Simulation summary

Task: estimate the r²SCAN+rVV10 result for TiO5Se (P21/c).
Answer: mean atomic volume 13 Å3/atom

Task: estimate the r²SCAN+rVV10 result for manganese(III) arsenate (I41md).
Answer: net spin moment 0.7 μB/atom

Task: estimate the DFT-r2SCAN result for CaThAu2Sb2 (P-6m2).
Answer: heat of formation -0.9 eV/atom

Task: estimate the r²SCAN, from the Fermi surface result for Ga3Mn2Th (P6/mmm).
Answer: directionally averaged Drude plasma energy 4.44 eV